Formula & Symmetry & Functional & Result \\
\hline
GaInAuLa & No. 216 & r2SCAN & mean Bader basin volume (La) 21.3 Å³; mean Bader basin volume (Au) 26.5 Å³; mean Bader basin volume (In) 22.8 Å³; mean Bader basin volume (Ga) 22.1 Å³ \\
Co$_{4}$Sb$_{3}$As & No. 25 & r2SCAN & mean Bader basin volume (Co) 12.1 Å³; mean Bader basin volume (Sb) 20.3 Å³; mean Bader basin volume (As) 18.3 Å³ \\
Zn$_{3}$AsP & No. 11 & r2SCAN & mean Bader basin volume (Zn) 14.8 Å³; mean Bader basin volume (As) 27.1 Å³; mean Bader basin volume (P) 25.2 Å³ \\
Cu$_{2}$SeF & No. 12 & r2SCAN & mean Bader basin volume (Cu) 12.0 Å³; mean Bader basin volume (Se) 23.5 Å³; mean Bader basin volume (F) 12.3 Å³ \\
Al$_{2}$PtPdSc$_{2}$Li$_{2}$ & No. 115 & r2SCAN & mean Bader basin volume (Li) 3.4 Å³; mean Bader basin volume (Sc) 11.3 Å³; mean Bader basin volume (Pd) 31.5 Å³; mean Bader basin volume (Pt) 36.2 Å³; mean Bader basin volume (Al) 14.9 Å³ \\
KCsHI$_{3}$ & No. 63 & r2SCAN+rVV10 & mean Bader basin volume (Cs) 41.3 Å³; mean Bader basin volume (K) 23.3 Å³; mean Bader basin volume (H) 5.6 Å³; mean Bader basin volume (I) 61.1 Å³ \\
Be$_{2}$NaRb$_{7}$O$_{6}$ & No. 2 & r2SCAN & mean Bader basin volume (Rb) 25.2 Å³; mean Bader basin volume (Na) 9.3 Å³; mean Bader basin volume (Be) 1.7 Å³; mean Bader basin volume (O) 19.6 Å³ \\
PtPd$_{2}$Mg$_{8}$ & No. 12 & r2SCAN & mean Bader basin volume (Mg) 7.2 Å³; mean Bader basin volume (Pd) 46.8 Å³; mean Bader basin volume (Pt) 52.0 Å³ \\